transition state no. 3 for the aqueous cleavage of the Hf-O bond in the HfF3-OHf(OH)3 cluster model of HfO2 by H2O2 (O-O bond not cleaved), 3 further explicit waters, etchant at 1 mol/L, a path on which the metal first binds the new group; at this point: H transfer by ωB97M-V/SMD//B3LYP-D4 -> Hf-O Wiberg bond order (bond to the leaving group) 0.42, intrinsic atomic orbital charge on the central Hf 1.79 e, intrinsic atomic orbital charge on the leaving O -0.79 e
Ge DB (Si3≡Ge•) near the relaxed-Si0.75Ge0.25(001)/SiO2 interface, 0.5 Å into the Si0.75Ge0.25 from interface 2, total charge 0, reaction: Ge-H → bare Ge + H in a nearby bond by HSE06 (remark: one path at one site in one model; more than one step, with one saddle converged; this method missed its lab check) -> forward barrier 2.32 eV
Si2N2O (Cmc21), Al on Si's site next to Al on Si's site, charge +1, spin 3/2, about C1 symmetry, nucleus: N with 1 Si at 1.74 Å and 2 Al at 1.86 to 1.88 Å, with the most spin by HSE06 -> net p spin on the atom (in its PAW sphere) 0.543 electrons
amorphous oxide with a metal composition of In:Ga:Zn = 4:1:1, O atom (bonded to 3 In; 3.53 Å from the defect) at an O vacancy (charge 0; the missing O was bonded to 4 In; nearest metals In at 1.6 Å, In at 1.9 Å, In at 2.0 Å, In at 2.7 Å and In at 3.6 Å) by LAK on r2SCAN geometries (remark: such values missed their lab check; a learned potential made the glass) -> quadrupole coupling C_Q of ¹⁷O 3.25 MHz
amorphous InGaZnO4 with 6.9 OH per nm², band of the C-H stretch of CH bonded to two C and O (one mode per cell) at the reacting site after the step O-AlMe(OiPr)* + H2O → O-Al(OH)(OiPr)* + CH4 (earlier: AlMe2(OiPr) monomer binds at O-H and loses Me as CH4), 1.2 nm² cell by PBEsol (remark: such values missed their lab check in r2SCAN+rVV10; one small patch, and a learned potential made the glass; the product may have lower forms) -> harmonic wavenumber 2947 cm-1
bare, unpassivated (110) In0.5Ga0.5As, F atom (bonded to Ga and In of the surface) of reacted NF3 (split into F2N (on As) and F (on Ga and In)), coverage 0.69 per nm² by PBEsol ΔSCF on r2SCAN+rVV10 geometries (remark: its lab check passed, but had no case like this; the alloy is an ordered stand-in; other products may be lower) -> core-level F 1s binding energy (from the vacuum level of the adsorbate-free surface, calibrated to one measured line) 689.17 eV
amorphous La2Si2O7, reaction Si-O + HCl → Si-Cl + H-O of one molecule with one Si-O bond, at one 1.6 Å bond picked for a low transition state, with the attacked Si bonded to 4 O, and the leaving O to 1 Si and 2 La at angles of 95° and 116° to the bond by r2SCAN+rVV10 (remark: this method missed its lab check on reaction energies; a learned potential made the glass; other bonds change too; the search is unsure in glasses with a metal; the molecule falls apart with no barrier; the attacked bond doesn't fully break) -> free energy of reaction (each gas at 1 bar, 25 °C) 0.95 eV, free energy of reaction (each gas at 1 bar, 400 °C) 1.56 eV, free energy of reaction (each gas at 1 bar, 900 °C) 2.36 eV
clean β-Si3N4(0001) surface, Si atom (in SiH2; bonded to 2 H, and to N and Si of the surface) of reacted Si2H6 (split into SiH2 (on N and Si), H (on Si) and SiH3 (on N and Si)), coverage 0.67 per nm² by HSE06 ΔSCF on r2SCAN+rVV10 geometries (remark: its lab check passed, but had no case like this; the surface is metastable, as it has a lower form; other products may be lower) -> core-level Si 2p3/2 binding energy (from the vacuum level of the adsorbate-free surface, calibrated to one measured line) 106.28 eV, core-level Si 2p3/2 binding-energy shift (relative to the substrate's own line) -0.54 eV
H-decorated V_O near the interface between amorphous SiO2 and the (-201) face of β-Ga2O3, 1.0 Å into the β-Ga2O3 from interface 1 by HISS (remark: one site in one model; a metastable level in HSE06; the passivant doesn't stay bonded at the defect; its depth differs with its charge; the same calculation in HSE06 missed its lab check) -> transition level above valence band of β-Ga2O3 (+2/+1) 1.63 eV
zinc-blende SeZn (F-43m), v_Se, net spin 0 μB at charge +2 and 1 μB at charge +1 by r2SCAN (remark: one charge is never the lowest (negative U); one vibration describes it poorly; from an extrapolated curve; such barriers missed their lab check, and real ones can be far lower) -> classical capture barrier from the configuration-coordinate curves (electron capture at charge +2) 0.06 eV, Marcus capture barrier (electron capture at charge +2) 0.08 eV, Marcus capture barrier (hole capture at charge +1) 0.10 eV
SrTiO3(001) (tetragonal, TiO2-terminated), starting from the bare surface, with 2.5 O per square nanometre exchanged for 2 Cl apiece, removal of one surface atom as SrCl2(g), 1.21 nm² cell by rev-vdW-DF2//r2SCAN+rVV10 (remark: not checked against measurements; an upper bound) -> removal energy (at the easiest site found, with any ligands taken from the surface) 6.00 eV
the reaction SiH3CH3* → SiH2CH3* + H* on Si-terminated CoSi2(111) precovered with 3.4 (EtCp) per nm², 1.49 nm² cell by optB88-vdW//rev-vdW-DF2 (remark: the same calculation in rev-vdW-DF2 missed its lab check on clean surfaces' barriers; the layer has a lower arrangement that the search missed; the barrier may be too high, as the path starts above the reactants' lowest state; the clean surface's cell may differ in width; it binds differently on the clean surface) -> energy of the transition state less that on the clean surface, both relative to the gas 0.81 eV
polar-oriented Al0.25Ga0.75N with Si3N4 overlayers, Si atom (bonded to 3 N at 1.77 to 1.86 Å; 0.0 Å from the defect's centre; 5.2 Å into the amorphous Si3N4 from the interface at the N face (000-1) of Al0.25Ga0.75N) at a Si dangling bond (backed by three N) (charge -1; 5.2 Å into the amorphous Si3N4 from the interface at the N face (000-1) of Al0.25Ga0.75N) in a stack by r2SCAN ΔSCF on HSE06 geometries (remark: atoms' shifts narrowly missed their lab check; one small model of the interface; the frozen core made Si's shifts 12% too large in test molecules) -> core-level Si 2p binding-energy shift (relative to the same atom without the defect) -1.85 eV
a-GaZnO (Ga:Zn = 1:1), O atom (bonded to 1 Ga and 2 Zn; 3.22 Å from the defect) at an O vacancy (charge +2; the missing O was bonded to 2 Ga and 1 Zn; nearest metals Zn at 1.5 Å, Ga at 2.1 Å, Ga at 2.9 Å, Zn at 3.1 Å and Ga at 3.3 Å) by LAK on r2SCAN geometries (remark: such values missed their lab check; a learned potential made the glass; includes a lasting rearrangement of the glass) -> quadrupole coupling C_Q of ¹⁷O 4.39 MHz
bilayer of a-Al2O3 on top of a-In3GaZn2O8, In atom (bonded to 5 O at 2.20 to 2.46 Å and 1 Al at 2.89 Å; 1.8 Å from the defect's centre; 1.0 Å into the amorphous In3GaZn2O8 from the interface) at an O vacancy (charge 0; 0.6 Å into the amorphous In3GaZn2O8 from the interface) in a stack by PBEsol ΔSCF on HSE06 geometries (remark: atoms' shifts narrowly missed their lab check; one small model of the interface) -> core-level In 3d binding-energy shift (relative to the mean line inside the amorphous In3GaZn2O8 without the defect) -0.16 eV, initial-state part of the In 3d shift (relative to the mean line inside the amorphous In3GaZn2O8 without the defect) 0.17 eV, final-state (screening) part of the In 3d shift (relative to the mean line inside the amorphous In3GaZn2O8 without the defect) -0.33 eV
InF3(01-12), reaction In* + 3 F* + CH3CN(g) → In vacancy + InF3(CH3CN)(g) at a top In atom (originally bonded to 6 F), 1.17 nm² cell by HSE06-D3(BJ)//r2SCAN+rVV10 (remark: not checked against measurements) -> overall reaction energy per atom removed 3.73 eV
HfZrO4 (P21), Ta on Hf's site, an ordered alloy by DD-RSH-CAM -> distance from the Ta atom to its nearest neighbour, O (charge -4) 2.08 Å, displacement of the Ta atom from the lattice site (charge -4) 0.61 Å, distance from the Ta atom to its nearest neighbour, O (charge -5) 2.00 Å, displacement of the Ta atom from the lattice site (charge -5) 0.68 Å
GaP (space group F-43m) doped with Ge to 1.5×10²¹ cm⁻³ (6.25% substitution of P), periodic array of neutral dopants, at the undoped r2SCAN lattice, site symmetry -43m by r2SCAN (remark: not checked against measurements) -> mean nearest-neighbor distance of Ge 2.394 Å, displacement of Ge from the lattice site 0.00 Å, mean nearest-neighbor distance of the replaced atom in the undoped host 2.361 Å
4H-CSi, As_Si-H_i associate, on the quasi-cubic site of Si, net spin 1 μB at charge +1 and 0 μB at charge 0, in a metastable form at charge 0 by HISS (remark: one charge is never the lowest (negative U)) -> mass-weighted displacement ΔQ between the charge states (+1/0) 1.40 amu^½ Å, largest displacement of an atom between the charge states (+1/0) 0.25 Å
pristine Ti(0001), ordered monolayer of the amine C18H39N (R-NH2 → RNH2*, R = octadecyl), 3.85 molecules per nm², 2 per cell by rev-vdW-DF2 (remark: r2SCAN+rVV10's magnetism here may be an artefact; without spin, though the layer may be magnetic) -> number of gauche bonds in the tails 0 per cell, mean number of bonds to the surface 1 per molecule, mean bond length from the molecule's N to the surface's Ti 2.23 Å
protonolysis reaction AlH(CH3O)(CH3)(g) + CH3OH(g) → AlH(CH3O)2(g) + CH4(g) by transition-state theory with Eckart tunneling on ωB97M-V//ωB97X-D3(BJ) (remark: this method missed its lab check on rates; overstated, as the saddle lies below the reactants) -> log10 of the reaction probability per collision (100 °C, high-pressure limit) -3.8, log10 of the reaction probability per collision (200 °C, high-pressure limit) -4.1, log10 of the reaction probability per collision (300 °C, high-pressure limit) -4.3, log10 of the reaction probability per collision (400 °C, high-pressure limit) -4.4
monoclinic HfO2 (P2_1/c), Ba_Hf-S_O associate, charge +4, at a 3-fold site of O, C1 symmetry, local vibrational mode: the highest of 3, mainly a stretch of O-S by RPBE at r2SCAN's lattice (remark: its lab check passed, but had no case like this) -> harmonic wavenumber 906 cm-1
abstraction saddle point of the gas-phase reaction Pt(CH3)2(CO)2 + NH2 → Pt(CH2)(CH3)(CO)2 + NH3, doublet path by ωB97X-D3(BJ) -> C-H distance (breaking bond) 1.28 Å, C-H Mayer bond order (breaking bond) 0.59, N-H distance (forming bond) 1.32 Å, N-H Mayer bond order (forming bond) 0.47
amorphous Ga-Zn oxide (Ga:Zn = 1:2), Zn atom (bonded to 4 O; 3.65 Å from the defect) at an O vacancy (charge 0; the missing O was bonded to 2 Ga and 2 Zn; nearest metals Ga at 1.5 Å, Zn at 1.5 Å, Ga at 1.9 Å, Zn at 2.9 Å and Ga at 3.5 Å) by r2SCAN (remark: not checked against measurements; a learned potential made the glass; with the core hole its sign may differ) -> initial-state Zn 1s binding-energy shift (relative to its element's mean in the defect-free film) -0.03 eV, initial-state Zn 1s binding-energy shift (relative to the same atom without the defect) -0.28 eV